Computed values

Bi_Si at the (111) extrinsic stacking fault in Si (Fd-3m, No. 227) (charge state 0, carrier included as in heavily doped material, relative to the bulk site) was studied in HSE06 on r2SCAN geometries (VASP) (remark: not checked against measurements; the cell has little or no gap), where its relative energy of the site with local cubic stacking at a distance of 1.2 Å from the middle of the fault equals -0.013 eV, its E_seg (hexagonal stacking, 2.0 Å from the fault midplane) equals -0.030 eV and its E_seg (hexagonal stacking, 4.3 Å from the fault midplane) equals -0.036 eV.